{"compound": "Bi4Ca2FeMo", "space_group": "P-4m2, #115", "system": "at 3 GPa", "method": "PBE", "D(E) averaged from about 0.2 eV below to about 0.2 eV above EF [states/eV per atom]": 0.598, "spin polarization near the Fermi level [%]": -15.79, "largest single-site spin moment (m_max) [μ_B]": 2.423}
{"compound": "FeRuSi4", "space_group": "R-3m, #166", "method": "PBE", "D(E) averaged from about 0.2 eV below to about 0.2 eV above EF [states/eV per atom]": 0.550}